Simulation summary

formula  method  magnetic moment [μB/atom]
warwickite-type MgFeO(BO3)  r2SCAN+U  0.0